First-principles data

Compound, Symmetry, Theory, ΔEf [eV per atom]
WScB4, Cmmm, DFT-r2SCAN, -0.60